DFT results

According to r2SCAN+rVV10, K3CePa3Se8 [R-3m, #166] has an electrons per atom (filled shells, Pa 5f) of 1.9, a band centre from the Fermi level (filled shells, Pa 5f) of -0.97 eV, an electrons per atom (filled shells, Se 4p) of 4.6 and a band centre from the Fermi level (filled shells, Se 4p) of -3.60 eV.

According to r2SCAN+rVV10, AgPS4 [P-1, #2] has a distance to the next valence band of 0.39 eV.